DFT results

Within DFT (LDA), VZr2N3 (P-3m1) (remark: doubtful) is found to have a density of states within about 0.2 eV of the Fermi energy of 0.523 states/eV per atom. Within vdW-DF, yttrium tantalate (P-4m2) (remark: doubtful) is found to have an electron effective mass of 0.73 m_0. Within WC, ZnLi2Ge (F-43m) is found to have a calculated band gap of 0.00 eV. Within rigid-ion Morse (force field), SnSi3O8 (Pmmm) ((001) plane strained biaxially by +2%) is found to have a cell volume per atom of 9.5 Å3/atom. Within DFT (r2SCAN), Pb2SSe (P4/mmm) (P = 1 GPa) is found to have a cell volume per atom of 27.6 Å3/atom. CuPd3 (Pmmm) was studied in PET-OMat-S (machine-learned potential), where its softest optical mode frequency at q = 0 (negative if unstable) equals 86.92 cm^-1. Within DFT (LDA), tetragonal germanium dioxide (ε_biax = +1.6% in the (001) plane, all other strains zero) is found to have an average nearest-neighbour interatomic distance of 1.875 Å, a min. Ge–1NN distance of 1.875 Å and a longest Ge bond length in the first coordination shell of 1.929 Å. Within hybrid DFT (HSE06), Ag2WZrS4 (P3m1) is found to have a calculated band gap of 0.00 eV. Within DFT (PBEsol), Ti2SeS (Pmc21) is found to have a unit-cell edge length a of 3.338 Å, a lattice constant b of 6.022 Å, a lattice constant c of 6.292 Å, a ρ of 5.430 g/cm3 and an average nearest-neighbour interatomic distance of 2.448 Å. Sn3Ge5 (Pm) ((001) plane strained biaxially by +1%) was studied in GFN1-xTB (tight binding), where its cell volume per atom equals 27.6 Å3/atom. Within DFT (LDA), CuZnO2 (P4/mmm) is found to have a DOS(E_F) of 0.354 states/eV per atom and an average Fermi velocity of 4.824 10⁵ m/s. Within PET-MAD-S 1.6+D3(BJ) (machine-learned potential), zinc-blende AlP (F-43m) (+1.5% uniaxial strain along [001]) is found to have a strain-induced change in total energy of 1.322 meV/atom and a uniaxial tensile stress (negative in compression) of 1.368 GPa.